Simulation summary

r2SCAN+rVV10 predicts that the etch step (*O)2Si(OH)2 + H2O(g) → (*O)Si(OH)3 + *OH (H2O breaking the Si-O back bond; once the site has reacted with 1 H2O) on a-SiO2 slab carrying 1.4 free OH per nm² of surface (at the Si that starts bonded to O at 1.61, O at 1.62, O at 1.63 and O at 1.63 Å, whose 1.63 Å bond breaks, 1.45 nm² cell) (remark: this method missed its lab check on barriers; a higher saddle may lie on the way; one patch of a glass that a learned potential made; one site of one small amorphous model; the surface is metastable, as it has a lower form) has an E(TS) − E(adsorbed reactants) of 1.45 eV, a transition-state energy relative to the separated reactants of 0.77 eV and an energy barrier for the reverse reaction of 1.03 eV.